Calculated properties

We ran r2SCAN on a hexagonal MnRu3(10-13) slab (P63/mmc) and found that its surface energy σ is 2.73 J/m2.

When triclinic Au11V6O26 (P-1) is calculated with r2SCAN+U, the density is 7.63 g/cc, the energy above the lowest-energy combination of other phases is 129 meV per atom and the DOS(E_F) is 0.13 per eV per atom.